First-principles data

| crystal | space group | functional | E_form [eV/atom] |
|---|---|---|---|
| Bi1 Cu2 K1 O4 | P4/mmm, no. 123 | r²SCAN+rVV10 | -1.09 |
| Li1 O2 | R-3m, no. 166 | r²SCAN+rVV10 | -1.03 |